formula; space group; case; functional; remark; result
OsKRb2O4; I4/mmm; osmium-189 Mössbauer spectra; r²SCAN; -; "quadrupole coupling (Os) 45.85 mm/s; field gradient Vzz (Os) 64.4 ×10²¹ V/m²; field gradient's asymmetry (Os) 0.41"
Ti3AtCl7; P1; -; r2SCAN+U+rVV10; -; "field gradient Vzz (At) 27.6 ×10²¹ V/m²; field gradient's asymmetry (At) 0.50"
OsCe2N3; Immm; osmium-189 Mössbauer spectra; r²SCAN; -; "quadrupole coupling (Os) -26.51 mm/s; field gradient Vzz (Os) -37.2 ×10²¹ V/m²; field gradient's asymmetry (Os) 0.77"
SnTa2O6; C2/c; interstitial Sn, in the growth that favours it most; r2SCAN with HSE06 band edges; further charges may be stable; formation energy with Fermi level at valence band top (charge +2) -0.62 eV
CoLaPN; P4/nmm; -; r2SCAN + SOC; -; "orbital moments (spins along c, Co) 0.021 μB; orbital moments (spins along a, Co) 0.009 μB"
Pt2IrCr; P4/mmm; -; r2SCAN + SOC; -; "orbital moments (spins along c, Ir) 0.132 μB; orbital moments (spins along a, Ir) 0.103 μB"
NpSm2K2Se6; C2/m; -; r2SCAN+rVV10; -; sizes of spin moments without 4f moments (with spin-orbit coupling, Np) 2.88 μB
Bi2PdRuHf2; I-42d; C incorporated on the Bi sublattice (CBi); HSE06; further charges may be stable; "transition level above valence band (+2/+1) 0.18 eV; transition level below conduction band (+2/+1) 0.37 eV"
InGdTeSe; R3m; -; r2SCAN + SOC; -; orbital moments (spins along [2 1 −4], Gd) 0.025 μB
NpDy2N4; Pbam; -; r²SCAN; 4f levels left out; formation energy with spin-orbit coupling -1.794 eV/atom
Zn2AuMg; Pmmn; -; r²SCAN; -; "quadrupole coupling size (Au) 66.9 MHz; highest NQR line (Au) 34.3 MHz"
SnPd2O6; C2/m; -; r2SCAN+rVV10 and r2SCAN; -; hole polaron mass 3.7 m_e
BiSO4F; C2/m; holes; HSE06 + SOC; -; "highest power factor over relaxation time (300 K) 17 ×10¹⁰ W/(m K² s); highest power factor over relaxation time (600 K) 28 ×10¹⁰ W/(m K² s); highest power factor over relaxation time (900 K) 31 ×10¹⁰ W/(m K² s)"
CsBa2Ta3O10; P4/mmm; Cs on Ba's site, in the growth that favours it most; r2SCAN with HSE06 band edges; -; formation energy with Fermi level in mid gap 1.51 eV
Mo2Co3Rh3; P-6m2; -; r2SCAN + SOC; -; orbital moments (spins along a, Rh) 0.006 μB
PdLa8Ge2; C2/m; -; r²SCAN; -; "field gradient Vzz (Pd) -7.28 ×10²¹ V/m²; field gradient's asymmetry (Pd) 0.55; quadrupole coupling size (Pd) 116 MHz; highest NQR line (Pd) 33.1 MHz; field gradient Vzz (Ge) 2.50 ×10²¹ V/m²; field gradient's asymmetry (Ge) 0.21"
junction between In0.125Al0.1875Ga0.6875N and GaN on a (10−10) GaN substrate; -; -; HSE06 + SOC; this method failed a lab check: barrier for holes; hole barrier from the first layer into the second -0.028 eV
Ga8Cu2Ir; C2/m; -; r²SCAN; -; "field gradient Vzz (Ir) -3.99 ×10²¹ V/m²; field gradient's asymmetry (Ir) 0.81; quadrupole coupling size (Ir) 78.8 MHz; highest NQR line (Ir) 43.5 MHz; field gradient's asymmetry (Cu) 0.62"
CrCu2Se4; I-42m; -; GW (G₀W₀@HSE06); -; calculated band gap 0.74 eV
F-43m InP (110) with a Pn-3m Cu2O (110) overlayer; -; -; r2SCAN+rVV10; -; "work of separation 1.34 J/m²; interface dipole -0.32 eV"
tetragonal bismuth oxyiodide; P4/nmm; -; HSE06 + SOC; -; undoped conductivity over relaxation time (900 K) 0.00015 ×10¹⁸ per Ω m s
Fe6O7F5; Pm; -; r2SCAN+U shifted to the HSE06 gap; -; direct absorption at 589 nm 6.2 per μm
Hf3Au2In3; P-62m; -; r²SCAN; -; "field gradient's asymmetry (Hf) 0.63; highest NQR line (Hf) 344 MHz; field gradient Vzz (Au) 1.79 ×10²¹ V/m²; field gradient's asymmetry (Au) 0.00"
Co3(BO3)(PO4) (cobalt borate phosphate); Cm; -; r2SCAN+U; -; mean field temperature 38 K